With RPBE//rev-vdW-DF2, we obtain for SiBr₂I₂* → SiBr₂I* + I* on the Si-terminated (101̄1) surface of hexagonal MoSi₂ (remark: the surface itself rearranges; no saddle, as the path falls straight to the products; the reactant is unbound in this method, so this means little) an activation energy along the proposed path, from the adsorbed reactant of 0.38 eV. Calculations on the reaction AlCpI2* → AlCpI* + I* on Al-terminated Al3Ti(110) with rev-vdW-DF2 (remark: this method missed its lab check; no saddle was found on the path; the top lies below the separated reactants or products) yield an activation energy along the proposed path, from the adsorbed reactant of 0.00 eV and a peak energy of the proposed reaction pathway with respect to the gaseous reactant of -2.43 eV. With RPBE//rev-vdW-DF2, we obtain for the loss of one I atom from adsorbed BHI to the Mo(110) surface, leaving BH* and I* (remark: no saddle, as the path falls straight to the products) an activation energy along the proposed path, from the adsorbed reactant of 0.02 eV. With RPBE//rev-vdW-DF2, we obtain for the formation of N(CH₃)₂* and SiH₂* from SiH₂N(CH₃)₂* on (021)-oriented C49-TiSi₂ with silicon termination (axis convention a < c < b) (remark: no saddle was found on the path) an activation energy along the proposed path, from the adsorbed reactant of 0.22 eV. With RPBE//rev-vdW-DF2, we obtain for the loss of one H atom from adsorbed AlHF₂ to the Ir(111) surface, leaving AlF₂* and H* (remark: a bond is so stretched that an adsorbate may be little more than its pieces; no saddle was found on the path) an activation energy along the proposed path, from the adsorbed reactant of 0.20 eV. With optB88-vdW//rev-vdW-DF2, we obtain for the reaction Mo(Cp)* → Mo* + (Cp)* on Mo/N-terminated β-Mo2N(001) (remark: the same calculation in rev-vdW-DF2 missed its lab check; no saddle, and the path may rise further) an activation energy along the proposed path, from the adsorbed reactant of 1.07 eV. Calculations on the reaction Co(tmeda)Cl* → Co(tmeda)* + Cl* on Si-terminated CoSi2(111) (tmeda: tetramethylethylenediamine) with RPBE//rev-vdW-DF2 (remark: no saddle was found on the path) yield an activation energy along the proposed path, from the adsorbed reactant of 0.16 eV. Calculations on Al–Cp bond cleavage in CpAl(CH3CH(CH2)CH3)2* yielding Al(CH3CH(CH2)CH3)2* and surface-bound Cp on the Al/Ni termination of NiAl(110) with RPBE//rev-vdW-DF2 (remark: no saddle, as the path falls straight to the products; the reactant is unbound in this method, so this means little; the top lies below the separated reactants or products) yield an activation energy along the proposed path, from the adsorbed reactant of -0.11 eV. Calculations on the loss of one H atom from adsorbed CHNC(CH₃)NC to the Rh(111) surface, leaving CNC(CH₃)NC* and H* with RPBE//rev-vdW-DF2 (remark: no saddle, as the path falls straight to the products) yield an activation energy along the proposed path, from the adsorbed reactant of 0.54 eV. Calculations on the reaction Al(CH3CH(CH2)CH3)2I* → Al(CH3CH(CH2)CH3)I* + CH3CH(CH2)CH3* on Al-terminated θ-CuAl2(001) with rev-vdW-DF2 (remark: this method missed its lab check; an earlier saddle may be higher; no saddle was found on the path) yield an activation energy along the proposed path, from the adsorbed reactant of 0.32 eV and a peak energy of the proposed reaction pathway with respect to the gaseous reactant of -1.38 eV. With RPBE//rev-vdW-DF2, we obtain for the loss of one H atom from adsorbed SiHI₃ to the Cu(111) surface, leaving SiI₃* and H* (remark: it probably has a faster way to split; no saddle was found on the path; further bonds break past the saddle; the reactant is unbound in this method, so this means little; the top lies below the separated reactants or products) an activation energy along the proposed path, from the adsorbed reactant of -0.24 eV. With optB88-vdW//rev-vdW-DF2, we obtain for direct dissociation of CI* to adsorbed C and adsorbed I over Ru(0001) (remark: the same calculation in rev-vdW-DF2 missed its lab check; no saddle was found on the path) an activation energy along the proposed path, from the adsorbed reactant of 0.00 eV. Calculations on the reaction Si2H6* → 2 SiH3* on Si-terminated TaSi2(10-12) with optB88-vdW//rev-vdW-DF2 (remark: the same calculation in rev-vdW-DF2 missed its lab check; an adsorbate has partly split; it probably has a faster way to split; no saddle, as the path falls straight to the products) yield an activation energy along the proposed path, from the adsorbed reactant of 0.30 eV. Calculations on splitting of chemisorbed SiHI into adsorbed SiH and an iodine adatom on Si-terminated WSi₂(112) with the tetragonal structure with r2SCAN+rVV10//rev-vdW-DF2 (remark: the same calculation in rev-vdW-DF2 missed its lab check; no saddle was found on the path) yield an activation energy along the proposed path, from the adsorbed reactant of 0.17 eV. Calculations on the reaction P2* → 2 P* on Al/Ir-terminated IrAl(110) with r2SCAN+rVV10//rev-vdW-DF2 (remark: the same calculation in rev-vdW-DF2 missed its lab check; an adsorbate's atoms are at most weakly bonded to each other; no saddle, and the path may rise further) yield an activation energy along the proposed path, from the adsorbed reactant of 0.04 eV. With optB88-vdW//rev-vdW-DF2, we obtain for the surface reaction Al(CH₃)Br₂_ads → AlBr₂_ads + CH₃_ads on Al₃Ta(110), Al termination (remark: the same calculation in rev-vdW-DF2 missed its lab check; no saddle, and the path may rise further; the top lies below the separated reactants or products) an activation energy along the proposed path, from the adsorbed reactant of 0.43 eV and a peak energy of the proposed reaction pathway with respect to the gaseous reactant of -1.64 eV. Calculations on the elementary step Sc(CH₃NC(CH₃)NCH₂)* ⟶ Sc* + CH₃NC(CH₃)NCH₂* on Al/Sc-terminated Al₃Sc(111) with r2SCAN+rVV10//rev-vdW-DF2 (remark: the same calculation in rev-vdW-DF2 missed its lab check; no saddle was found on the path) yield an activation energy along the proposed path, from the adsorbed reactant of 1.22 eV. Calculations on the surface reaction SiHCH₂CHCH₂_ads → CH₂CHCH₂_ads + SiH_ads on NiSi₂(111), Si termination with RPBE//rev-vdW-DF2 (remark: no saddle, as the path falls straight to the products) yield an activation energy along the proposed path, from the adsorbed reactant of 0.50 eV. Calculations on Al(CH₃)₂Cl₂* → Al(CH₃)Cl₂* + CH₃* on the Al-terminated γ-TiAl (110) surface with rev-vdW-DF2 (remark: this method missed its lab check; no saddle was found on the path) yield an activation energy along the proposed path, from the adsorbed reactant of 0.48 eV. Calculations on the reaction Al(CH3CH(CH2)CH3)2F* → Al(CH3CH(CH2)CH3)F* + CH3CH(CH2)CH3* on Al/Co-terminated CoAl(110) with RPBE//rev-vdW-DF2 (remark: an earlier saddle may be higher; no saddle was found on the path; the top lies below the separated reactants or products) yield an activation energy along the proposed path, from the adsorbed reactant of -0.09 eV and a peak energy of the proposed reaction pathway with respect to the gaseous reactant of -0.23 eV. With optB88-vdW//rev-vdW-DF2, we obtain for the dissociation of Ta(NH₂)Cl₃* into Ta(NH₂)Cl₂* and Cl* on N-terminated ε-TaN(101̄1) (remark: the same calculation in rev-vdW-DF2 missed its lab check; no saddle was found on the path) an activation energy along the proposed path, from the adsorbed reactant of 0.00 eV. Calculations on the reaction Ir(cyclo[C(CHCH3)CHCHCHCH])(cod)* → Ir(cod)* + cyclo[C(CHCH3)CHCHCHCH]* on Si-terminated IrSi(011) (axes b < a < c) (cod: 1,5-cyclooctadiene) with optB88-vdW//rev-vdW-DF2 (remark: the same calculation in rev-vdW-DF2 missed its lab check; no saddle was found on the path) yield an activation energy along the proposed path, from the adsorbed reactant of 0.24 eV. With r2SCAN+rVV10//rev-vdW-DF2, we obtain for the reaction Al(CH3CH(CH2)CH3)2(acac)* → Al(CH3CH(CH2)CH3)2* + acac* on Al-terminated RuAl(100) (acac: acetylacetonate) (remark: the same calculation in rev-vdW-DF2 missed its lab check; a lower path, on which other bonds change too, may exist; a much lower path may exist; no saddle, and the path may rise further) an activation energy along the proposed path, from the adsorbed reactant of 2.97 eV and a peak energy of the proposed reaction pathway with respect to the gaseous reactant of 0.06 eV. With r2SCAN+rVV10//rev-vdW-DF2, we obtain for the reaction SiI4* → SiI3* + I* on Si-terminated ZrSi2(021) (axes c < a < b) (remark: the same calculation in rev-vdW-DF2 missed its lab check; the barrier may be far too high, as the path may not begin at the reactant's lowest pose; it probably has a faster way to split; no saddle, as the path falls straight to the products) an activation energy along the proposed path, from the adsorbed reactant of 0.62 eV and a peak energy of the proposed reaction pathway with respect to the gaseous reactant of -0.88 eV.